First-principles data

When an In atom (neighbours O at 2.06, 2.12, 2.16, 2.18 and 2.24 Å; nearest metal Zn at 2.92 Å; 4.49 Å from the defect) at interstitial H (charge 0; as a hydroxyl; nearest metals Ga at 2.1 Å, Ga at 2.4 Å, Zn at 2.4 Å, Ga at 2.6 Å and Ga at 3.3 Å) in amorphous In-Ga-Zn-O (In:Ga:Zn = 1:4:1) is calculated with LAK on r²SCAN geometries (remark: not checked against measurements; a learned potential made the glass; it may ionize in a larger cell; the isotropic part lacks core polarization; this form is never the stable one in HSE06), the a_iso(¹¹⁵In) is 39.6 MHz, the principal value of A(¹¹⁵In) with the smallest magnitude is 39.2 MHz, the middle eigenvalue of the In-115 hyperfine matrix (ordered by magnitude) is 39.6 MHz and the largest-magnitude eigenvalue of the In-115 hyperfine matrix is 39.9 MHz. We ran r²SCAN on wurtzite GaN with Zn on 8.33% of the cation sites and Zr on 8.33% of the cation sites (stress-free, one quasi-random Ga40Zn4Zr4N48 cell) (remark: not checked against measurements) and found that its static relative permittivity εr normal to c at constant strain is 10.48 and its static dielectric tensor component ε33 at fixed strain is 13.07. We ran r²SCAN on r²SCAN+rVV10 geometries on a surface Ru atom (bonded to 9 Ru, and to O of the adsorbate; level with the adsorbate-free surface's top heavy atom) beside reacted SOCl2 (split into OS (on Ru) and 2 × Cl (on Ru)) on pristine Ru(0001) (0.99 nm⁻² coverage) (remark: other products may be lower) and found that its ground-state partial charge on Ru from Bader analysis is 0.24 e and its atoms-in-molecules (AIM) charge on Ru with the core vacancy present and its charge counted is -0.07 e. We ran PBEsol on antisite disorder in Pd2Si in P-62m (long-range order parameter 0.90, where 1 is ordered and 0 random) (remark: a cell changed shape, which a film might not allow) and found that its density of states at the Fermi level is 0.22 states/(eV atom) and its excess energy per atom over the defect-free crystal is 0.073 eV per atom.